Simulation summary

Calculations on interstitial C near the interface of SiO₂ with the polar 4H-SiC faces, (0001) and (000-1) (1.0 Å into the amorphous SiO2 from interface 1, the Si face, (0001), of 4H-SiC against SiO2, bonded to 1 H + 1 O + 1 Si at charge +2, bonded to 1 O + 3 Si at charge -2) with HSE (remark: one site in one model; a metastable level; the defect moves or rebonds away from this site; this method missed its lab check) yield a vertical level above valence band of 4H-SiC (charge +2 to +1) of 1.67 eV, a relaxation energy after the vertical transition (charge +2 to +1) of 1.06 eV and a mass-weighted displacement ΔQ between the charge states (+2/+1) of 3.9 amu^½ Å.